Simulation summary

[r²SCAN ΔSCF on r²SCAN+rVV10 geometries] β-Si₃N₄ (0001) surface holding 6.0 F atoms and 6.0 NH species per nm², F atom (bonded to Hf; one of 4 alike) of intact adsorbed HfF4, coverage = 0.67/nm2 (remark: its lab check passed, but had no case like this): F 1s BE (vs. E_vac of the adsorbate-free surface, one-point calibration to experiment) = 691.00 eV